Task: estimate the HSE06+D3(BJ) result for Sb at the Se position (site 1 of 2) in S2 Se1 [P1, triclinic] (1 in 12).
Answer: calculated maximum gap around the Fermi energy 1.447 eV, calculated HOMO-LUMO gap 1.447 eV, net spin magnetisation per cell 1 Bohr magnetons and maximum local spin moment 0.379 Bohr magnetons

Q: What does DD-r2SCANH give for the neutral Te self-interstitial in Cs1 Lu1 Te2 [R-3m, rhombohedral] (28-atom cell)?
A: The calculated maximum gap around the Fermi energy is 2.742 eV and the calculated HOMO-LUMO gap is 2.742 eV.

Q: What does hybrid DFT (HSE06) give for I5 Li2 Mn1 [Cm, monoclinic]?
A: The calculated maximum gap around the Fermi energy is 1.846 eV, the calculated HOMO-LUMO gap is 0.400 eV and the maximum local spin moment is 4.253 Bohr magnetons.

Task: estimate the hybrid DFT (HSE06) result for Pd at the Ag position in Ag1 Au1 F6 [P312, trigonal] (1 in 6) (remark: doubtful: the cell isn't fully relaxed).
Answer: calculated maximum gap around the Fermi energy 0.770 eV, calculated HOMO-LUMO gap 0.025 eV, net spin magnetisation per cell 3 Bohr magnetons and maximum local spin moment 0.630 Bohr magnetons

Task: estimate the HSEsol result for Ba1 O6 W2 [C2/m, monoclinic].
Answer: calculated maximum gap around the Fermi energy 2.442 eV and calculated HOMO-LUMO gap 2.442 eV

Q: What does HSEsol+SOC give for As2 B5 P1 Sb2 [Imm2, orthorhombic]?
A: The calculated maximum gap around the Fermi energy is 0.866 eV and the calculated HOMO-LUMO gap is 0.866 eV.

Task: estimate the DFT (PBEsol) result for a neutral missing P atom (site 2 of 6) in Al2 Ga1 In3 P6 [Cm, monoclinic] (36-atom cell).
Answer: calculated maximum gap around the Fermi energy 0.673 eV and calculated HOMO-LUMO gap 0.000 eV

In experiments on undoped Mg2 O4 Si1 (forsterite, Pnma), the band gap is 7.8 eV.
Task: estimate the DD-RSH-CAM result for the neutral Si self-interstitial in Mg2 O4 Si1 [I-42d, tetragonal] (56-atom cell).
Answer: calculated maximum gap around the Fermi energy 5.180 eV and calculated HOMO-LUMO gap 5.180 eV

Task: estimate the HISS result for W at the Mo position in Ca1 Mo2 O4 [Imma, orthorhombic] (1 in 8).
Answer: calculated maximum gap around the Fermi energy 2.912 eV, calculated HOMO-LUMO gap 2.912 eV, net spin magnetisation per cell 0.000 Bohr magnetons and maximum local spin moment 1.932 Bohr magnetons

Task: estimate the DFT (LDA) result for Au at the Mg position (site 2 of 2) in ordered Mg0.5Hg0.5S [Cm, monoclinic] (1 in 8) (remark: doubtful: the moment doesn't fit the electron count, so bands are partly filled on this k-mesh).
Answer: calculated maximum gap around the Fermi energy 0.676 eV and calculated HOMO-LUMO gap 0.000 eV

Task: estimate the optB88-vdW result for Ta substituting for Mo in Nb2Mo2O11 [R-3m] (1 in 4).
Answer: calculated maximum gap around the Fermi energy 1.840 eV and calculated HOMO-LUMO gap 0.000 eV

Task: estimate the DFT (PBEsol) result for Si at the Ga position (site 2 of 3) in B1 Ga3 In4 P8 [P2, monoclinic] (1 in 6).
Answer: calculated maximum gap around the Fermi energy 0.595 eV and calculated HOMO-LUMO gap 0.000 eV

Task: estimate the DSH result for ordered Mg0.25Zn0.75S0.875Se0.125 [P3m1, trigonal].
Answer: calculated maximum gap around the Fermi energy 3.476 eV and calculated HOMO-LUMO gap 3.476 eV

Task: estimate the hybrid DFT (HSE06) result for Al at the Zn position (site 2 of 2) in Cd1 Mg1 Se3 Zn1 [P3m1, trigonal] (1 in 6) (remark: doubtful).
Answer: calculated maximum gap around the Fermi energy 1.669 eV, net spin magnetisation per cell 0.000 Bohr magnetons and maximum local spin moment 0.000 Bohr magnetons

Task: estimate the revPBE0 result for Te at the Se position (site 1 of 2) in Pt1 S1 Se1 [C2/m, monoclinic] (1 in 8).
Answer: calculated maximum gap around the Fermi energy 1.099 eV and calculated HOMO-LUMO gap 1.099 eV

Q: What does hybrid DFT (HSE06) give for As at the O position (site 3 of 4) in Ca1 Ga4 O7 [C2/c, monoclinic] (1 in 14)?
A: The calculated maximum gap around the Fermi energy is 2.014 eV, the calculated HOMO-LUMO gap is 2.014 eV, the net spin magnetisation per cell is 1 Bohr magnetons and the maximum local spin moment is 0.402 Bohr magnetons.